Simulation summary

1. Al5As2Sb3 [Cm], (010) surface, 8.4 Å film: rev-vdW-DF2 (remark: doubtful: it includes the strain energy of another functional's geometry) surface energy 0.71 J/m²
2. Ir4MgZnAl2 [I4/mmm]: OFR2 volume 13.6 Å³ per atom
3. Sc5Ga2Te [Fmmm], neutral scandium vacancy defect (12-fold site), 32-atom cell, chemical potentials of the pure elements: PET-OMAD-S (machine-learned potential) defect formation energy 1.80 eV
4. WTi3Mo2C6(100) [C2/m], 9.2 Å thin film: DFT (PBEsol) density of states within about 0.2 eV of the Fermi level 0.450 states/eV per atom
5. NbMo3S7Se [Pm], chromium substituting for molybdenum (next to 6 S), 1-in-6 replacement: HISS net spin moment of the cell 1.787 μB, largest spin moment on one atom 2.691 μB
6. CuBiSeTe [R-3m], two-dimensional structure, 2L: TM ionization potential 5.06 eV
7. MoRu(100) [C2], 14.0 Å thin film: vdW-DF-cx (remark: doubtful: it includes the strain energy of another functional's geometry) surface energy 3.36 J/m²
8. In3AlP2As2 [Amm2], mercury substituting for indium (site 1 of 2), 8.33% Hg-doped: HSE06 hybrid DFT calculated widest gap near the Fermi level 1.075 eV, calculated gap between filled and empty levels 0.000 eV
9. LiLuNiGe(110) [F-43m], 4.3 Å thin film: r2SCAN meta-GGA work function 3.19 eV
10. YCoRuGe2(100) [I-4m2], 6.1 Å thin film: rev-vdW-DF2 (remark: doubtful: it includes the strain energy of another functional's geometry) surface energy 2.07 J/m²
11. CrPd3Au(110) [C2/c], 8.6 Å thin film: HSEsol (remark: not the ground state) work function 4.95 eV
12. MgZn5S5Se [P3m1], tellurium substituting for selenium, 1-in-4 replacement: r2SCAN meta-GGA substitution energy 1.00 eV